| crystal | space group | case | functional | remark | result |
|---|---|---|---|---|---|
| AsGd2O8V | Pmma | 2 + 2 superlattice | PBEsol+U | - | maximum spin magnetic moment on a single atom 6.849 Bohr magnetons |
| ErS4V | I41/amd | - | TASK | - | maximum spin magnetic moment on a single atom 2.822 Bohr magnetons |
| AgAlCuFeS4 | I-4 | 1 + 1 superlattice | r2SCAN meta-GGA | not the ground state | maximum spin magnetic moment on a single atom 3.616 Bohr magnetons |
| chromium sulfide chloride | - | nanosheet | r2SCAN+rVV10 | - | maximum spin magnetic moment on a single atom 2.918 Bohr magnetons |
| CoInNiPdSb | Pmc21 | 2 + 2 superlattice | GAM | doubtful | maximum spin magnetic moment on a single atom 0.755 Bohr magnetons |
| GePrTi | P4/nmm | - | DFT (PBEsol) | - | maximum spin magnetic moment on a single atom 2.018 Bohr magnetons |
| Eu2FHLi2Te2 | P-4m2 | 1 + 1 superlattice | mBEEF | - | maximum spin magnetic moment on a single atom 6.753 Bohr magnetons |
| CaMnO2 | Pmmn | 2 + 2 superlattice | DFT (PBEsol) | - | maximum spin magnetic moment on a single atom 4.421 Bohr magnetons |
| Cs2NiRhS4 | P2/c | 2 + 2 superlattice | HSE06 hybrid DFT | - | maximum spin magnetic moment on a single atom 1.245 Bohr magnetons |
| Eu2HFCl2 | P-4m2 | 1 + 1 superlattice | HSEsol | - | maximum spin magnetic moment on a single atom 6.728 Bohr magnetons |
| MnO2SSeSr2Zn | P3m1 | 2 + 2 superlattice | r2SCAN meta-GGA | - | maximum spin magnetic moment on a single atom 4.363 Bohr magnetons; median photon energy of the optical transitions 6.870 eV |
| Co3RuSi4Y2 | P-4m2 | - | AM05 | doubtful | maximum spin magnetic moment on a single atom 0.115 Bohr magnetons |